Relaxed structures from a DFT study of HI adsorbed on Ru(0001) precovered with 2.9 PF3 per nm²

They can include metastable forms and reference structures, such as a clean host or a free molecule. Learned potentials proposed many of the starting structures, and made any amorphous part.

A slab (F9HIP3Ru64), relaxed in rev-vdW-DF2 with the first 32 atoms held:
78
Lattice="10.8425 0 0 -5.4212 9.3898 0 0 0 22.5" pbc="T T F"
Ru 0 1.565 6
Ru 2.711 1.565 6
Ru 5.421 1.565 6
Ru 8.132 1.565 6
Ru -1.355 3.912 6
Ru 1.355 3.912 6
Ru 4.066 3.912 6
Ru 6.777 3.912 6
Ru -2.711 6.26 6
Ru 0 6.26 6
Ru 2.711 6.26 6
Ru 5.421 6.26 6
Ru -4.066 8.607 6
Ru -1.355 8.607 6
Ru 1.355 8.607 6
Ru 4.066 8.607 6
Ru 1.355 0.783 8.138
Ru 4.066 0.783 8.138
Ru 6.777 0.783 8.138
Ru 9.487 0.783 8.138
Ru 0 3.13 8.138
Ru 2.711 3.13 8.138
Ru 5.421 3.13 8.138
Ru 8.132 3.13 8.138
Ru -1.355 5.477 8.138
Ru 1.355 5.477 8.138
Ru 4.066 5.477 8.138
Ru 6.777 5.477 8.138
Ru -2.711 7.825 8.138
Ru 0 7.825 8.138
Ru 2.711 7.825 8.138
Ru 5.421 7.825 8.138
Ru 0.013 1.558 10.258
Ru 2.722 1.554 10.268
Ru 5.426 1.556 10.257
Ru 8.138 1.553 10.285
Ru -1.346 3.907 10.285
Ru 1.356 3.917 10.259
Ru 4.082 3.91 10.261
Ru 6.781 3.911 10.276
Ru 5.432 6.248 10.259
Ru -2.706 6.267 10.257
Ru 0.012 6.251 10.275
Ru 2.715 6.253 10.256
Ru -4.05 8.601 10.268
Ru -1.354 8.607 10.265
Ru 1.373 8.605 10.265
Ru 4.067 8.608 10.261
Ru 1.367 0.775 12.324
Ru 4.072 0.778 12.327
Ru 6.779 0.787 12.327
Ru 9.494 0.783 12.323
Ru 0.023 3.1 12.318
Ru 5.433 3.124 12.324
Ru 1.383 5.478 12.324
Ru 4.075 5.475 12.321
Ru 6.749 5.481 12.316
Ru -2.71 7.841 12.325
Ru 2.716 7.821 12.322
Ru 2.721 3.134 12.442
Ru 8.143 3.108 12.359
Ru -1.341 5.454 12.361
Ru 0.013 7.836 12.437
Ru 5.426 7.823 12.443
P 2.826 3.118 14.634
P 0.036 7.873 14.633
P 5.394 7.87 14.638
I -2.193 4.337 14.734
F 3.267 1.807 15.413
H -0.848 3.536 15.376
F 3.785 4.122 15.406
F 0.68 6.668 15.449
F 4.037 7.641 15.43
F -1.33 7.92 15.446
F 0.763 9.04 15.423
F -4.994 9.174 15.423
F 1.528 3.412 15.515
F 6.268 6.843 15.484

A slab (F9HIP3Ru64), relaxed in rev-vdW-DF2 with the first 32 atoms held:
78
Lattice="10.8425 0 0 -5.4212 9.3898 0 0 0 22.5" pbc="T T F"
Ru 0 1.565 6
Ru 2.711 1.565 6
Ru 5.421 1.565 6
Ru 8.132 1.565 6
Ru -1.355 3.912 6
Ru 1.355 3.912 6
Ru 4.066 3.912 6
Ru 6.777 3.912 6
Ru -2.711 6.26 6
Ru 0 6.26 6
Ru 2.711 6.26 6
Ru 5.421 6.26 6
Ru -4.066 8.607 6
Ru -1.355 8.607 6
Ru 1.355 8.607 6
Ru 4.066 8.607 6
Ru 1.355 0.783 8.138
Ru 4.066 0.783 8.138
Ru 6.777 0.783 8.138
Ru 9.487 0.783 8.138
Ru 0 3.13 8.138
Ru 2.711 3.13 8.138
Ru 5.421 3.13 8.138
Ru 8.132 3.13 8.138
Ru -1.355 5.477 8.138
Ru 1.355 5.477 8.138
Ru 4.066 5.477 8.138
Ru 6.777 5.477 8.138
Ru -2.711 7.825 8.138
Ru 0 7.825 8.138
Ru 2.711 7.825 8.138
Ru 5.421 7.825 8.138
Ru 5.415 1.568 10.249
Ru 0.01 1.557 10.265
Ru 2.724 1.552 10.271
Ru 8.144 1.556 10.274
Ru -1.346 3.91 10.283
Ru 1.351 3.915 10.251
Ru 4.082 3.907 10.268
Ru 6.78 3.904 10.275
Ru -2.713 6.263 10.26
Ru 0.012 6.26 10.286
Ru 2.723 6.252 10.268
Ru 5.433 6.251 10.257
Ru -4.051 8.601 10.263
Ru -1.341 8.607 10.275
Ru 1.367 8.595 10.266
Ru 4.061 8.615 10.252
Ru 1.366 0.776 12.322
Ru 4.06 0.761 12.33
Ru 9.517 0.791 12.323
Ru 0.02 3.096 12.317
Ru 5.423 3.145 12.324
Ru 1.374 5.498 12.323
Ru 4.081 5.476 12.32
Ru 6.744 5.476 12.315
Ru -2.69 7.841 12.326
Ru -0.003 7.819 12.327
Ru 2.704 7.798 12.323
Ru 6.77 0.767 12.44
Ru 2.717 3.135 12.445
Ru 8.159 3.124 12.356
Ru -1.337 5.478 12.361
Ru 5.422 7.828 12.445
P 6.776 0.718 14.631
P 2.779 3.168 14.637
P 5.421 7.842 14.64
I -2.142 4.407 14.729
F 8.154 0.793 15.427
H -0.809 3.573 15.351
F 3.885 4.011 15.401
F 4.116 7.441 15.446
F 0.751 8.878 15.43
F -5.105 9.176 15.44
F 2.956 1.826 15.461
F 6.045 1.857 15.466
F 1.54 3.724 15.482
F 6.424 6.911 15.459

A slab (F9HIP3Ru64), relaxed in rev-vdW-DF2 with the first 32 atoms held:
78
Lattice="10.8425 0 0 -5.4212 9.3898 0 0 0 22.5" pbc="T T F"
Ru 0 1.565 6
Ru 2.711 1.565 6
Ru 5.421 1.565 6
Ru 8.132 1.565 6
Ru -1.355 3.912 6
Ru 1.355 3.912 6
Ru 4.066 3.912 6
Ru 6.777 3.912 6
Ru -2.711 6.26 6
Ru 0 6.26 6
Ru 2.711 6.26 6
Ru 5.421 6.26 6
Ru -4.066 8.607 6
Ru -1.355 8.607 6
Ru 1.355 8.607 6
Ru 4.066 8.607 6
Ru 1.355 0.783 8.138
Ru 4.066 0.783 8.138
Ru 6.777 0.783 8.138
Ru 9.487 0.783 8.138
Ru 0 3.13 8.138
Ru 2.711 3.13 8.138
Ru 5.421 3.13 8.138
Ru 8.132 3.13 8.138
Ru -1.355 5.477 8.138
Ru 1.355 5.477 8.138
Ru 4.066 5.477 8.138
Ru 6.777 5.477 8.138
Ru -2.711 7.825 8.138
Ru 0 7.825 8.138
Ru 2.711 7.825 8.138
Ru 5.421 7.825 8.138
Ru -0.004 1.558 10.257
Ru 2.72 1.56 10.285
Ru 5.434 1.558 10.258
Ru 8.145 1.554 10.268
Ru -1.34 3.909 10.259
Ru 1.359 3.91 10.276
Ru 4.079 3.913 10.285
Ru 6.776 3.911 10.261
Ru 0.011 6.247 10.261
Ru 5.432 6.246 10.265
Ru -2.702 6.259 10.257
Ru 2.721 6.26 10.257
Ru -4.053 8.601 10.275
Ru -1.359 8.605 10.259
Ru 1.37 8.603 10.269
Ru 4.067 8.606 10.265
Ru 4.103 0.777 12.317
Ru 6.789 0.776 12.324
Ru 9.474 0.774 12.326
Ru 5.425 3.124 12.323
Ru -0.017 3.152 12.316
Ru -1.349 5.47 12.321
Ru 1.366 5.47 12.324
Ru 4.063 5.473 12.327
Ru 6.783 5.474 12.322
Ru -2.697 7.8 12.324
Ru 2.717 7.822 12.327
Ru 1.382 0.782 12.361
Ru 2.736 3.131 12.359
Ru 8.136 3.127 12.442
Ru 0.002 7.814 12.443
Ru 5.418 7.808 12.438
P 8.086 3.122 14.637
P 0.063 7.728 14.634
P 5.397 7.768 14.633
I 1.926 2.076 14.736
H 3.283 1.303 15.384
F 7.286 1.995 15.422
F 7.491 4.359 15.434
F -0.409 6.423 15.406
F 4.734 6.564 15.422
F -4.078 7.792 15.448
F 1.432 7.919 15.415
F 4.69 8.937 15.448
F -1.41 3 15.478
F -0.779 8.76 15.515

A slab (F9HIP3Ru64), relaxed in rev-vdW-DF2 with the first 32 atoms held:
78
Lattice="10.8425 0 0 -5.4212 9.3898 0 0 0 22.5" pbc="T T F"
Ru 0 1.565 6
Ru 2.711 1.565 6
Ru 5.421 1.565 6
Ru 8.132 1.565 6
Ru -1.355 3.912 6
Ru 1.355 3.912 6
Ru 4.066 3.912 6
Ru 6.777 3.912 6
Ru -2.711 6.26 6
Ru 0 6.26 6
Ru 2.711 6.26 6
Ru 5.421 6.26 6
Ru -4.066 8.607 6
Ru -1.355 8.607 6
Ru 1.355 8.607 6
Ru 4.066 8.607 6
Ru 1.355 0.783 8.138
Ru 4.066 0.783 8.138
Ru 6.777 0.783 8.138
Ru 9.487 0.783 8.138
Ru 0 3.13 8.138
Ru 2.711 3.13 8.138
Ru 5.421 3.13 8.138
Ru 8.132 3.13 8.138
Ru -1.355 5.477 8.138
Ru 1.355 5.477 8.138
Ru 4.066 5.477 8.138
Ru 6.777 5.477 8.138
Ru -2.711 7.825 8.138
Ru 0 7.825 8.138
Ru 2.711 7.825 8.138
Ru 5.421 7.825 8.138
Ru 0.012 1.558 10.258
Ru 2.722 1.554 10.269
Ru 5.426 1.556 10.257
Ru 8.138 1.553 10.285
Ru -1.347 3.907 10.285
Ru 1.356 3.917 10.259
Ru 4.082 3.91 10.261
Ru 6.781 3.911 10.276
Ru 5.432 6.248 10.259
Ru -2.706 6.267 10.257
Ru 0.012 6.251 10.275
Ru 2.715 6.253 10.257
Ru -4.05 8.601 10.268
Ru -1.354 8.607 10.265
Ru 1.373 8.605 10.265
Ru 4.067 8.609 10.261
Ru 1.367 0.775 12.324
Ru 4.072 0.778 12.327
Ru 6.779 0.787 12.327
Ru 9.494 0.783 12.323
Ru 0.023 3.1 12.318
Ru 5.433 3.124 12.324
Ru 1.383 5.478 12.324
Ru 4.075 5.476 12.321
Ru 6.749 5.481 12.316
Ru -2.71 7.84 12.325
Ru 2.716 7.821 12.322
Ru 2.721 3.134 12.442
Ru 8.143 3.107 12.359
Ru -1.341 5.454 12.361
Ru 0.013 7.836 12.437
Ru 5.426 7.823 12.442
P 2.828 3.122 14.634
P 0.033 7.871 14.633
P 5.402 7.872 14.638
I -2.193 4.337 14.734
F 3.323 1.831 15.414
H -0.847 3.537 15.375
F 3.745 4.166 15.405
F 0.68 6.667 15.448
F 4.039 7.713 15.434
F -1.334 7.914 15.445
F 0.756 9.039 15.425
F -4.917 9.151 15.421
F 1.519 3.362 15.516
F 6.225 6.801 15.482

A slab (F9HIP3Ru64), relaxed in rev-vdW-DF2 with the first 32 atoms held:
78
Lattice="10.8425 0 0 -5.4212 9.3898 0 0 0 22.5" pbc="T T F"
Ru 0 1.565 6
Ru 2.711 1.565 6
Ru 5.421 1.565 6
Ru 8.132 1.565 6
Ru -1.355 3.912 6
Ru 1.355 3.912 6
Ru 4.066 3.912 6
Ru 6.777 3.912 6
Ru -2.711 6.26 6
Ru 0 6.26 6
Ru 2.711 6.26 6
Ru 5.421 6.26 6
Ru -4.066 8.607 6
Ru -1.355 8.607 6
Ru 1.355 8.607 6
Ru 4.066 8.607 6
Ru 1.355 0.783 8.138
Ru 4.066 0.783 8.138
Ru 6.777 0.783 8.138
Ru 9.487 0.783 8.138
Ru 0 3.13 8.138
Ru 2.711 3.13 8.138
Ru 5.421 3.13 8.138
Ru 8.132 3.13 8.138
Ru -1.355 5.477 8.138
Ru 1.355 5.477 8.138
Ru 4.066 5.477 8.138
Ru 6.777 5.477 8.138
Ru -2.711 7.825 8.138
Ru 0 7.825 8.138
Ru 2.711 7.825 8.138
Ru 5.421 7.825 8.138
Ru 0.012 1.558 10.258
Ru 2.722 1.554 10.268
Ru 5.426 1.556 10.257
Ru 8.138 1.553 10.285
Ru -1.346 3.907 10.285
Ru 1.356 3.917 10.259
Ru 4.082 3.91 10.261
Ru 6.781 3.911 10.276
Ru 5.432 6.248 10.259
Ru -2.706 6.267 10.257
Ru 0.012 6.251 10.275
Ru 2.715 6.253 10.257
Ru -4.05 8.601 10.268
Ru -1.354 8.607 10.265
Ru 1.373 8.605 10.265
Ru 4.067 8.609 10.261
Ru 1.367 0.775 12.324
Ru 4.072 0.778 12.327
Ru 6.779 0.787 12.327
Ru 9.494 0.783 12.323
Ru 0.023 3.1 12.318
Ru 5.433 3.124 12.324
Ru 1.383 5.478 12.324
Ru 4.075 5.476 12.321
Ru 6.749 5.481 12.316
Ru -2.71 7.84 12.325
Ru 2.716 7.821 12.322
Ru 2.721 3.134 12.442
Ru 8.143 3.107 12.359
Ru -1.341 5.454 12.361
Ru 0.013 7.836 12.437
Ru 5.426 7.823 12.442
P 2.828 3.123 14.634
P 0.035 7.872 14.633
P 5.401 7.872 14.638
I -2.195 4.337 14.735
F 3.335 1.837 15.413
H -0.849 3.539 15.378
F 3.734 4.175 15.405
F 0.683 6.669 15.449
F 4.036 7.727 15.433
F -1.332 7.915 15.446
F 0.757 9.041 15.424
F -4.906 9.148 15.42
F 1.516 3.349 15.516
F 6.214 6.795 15.482
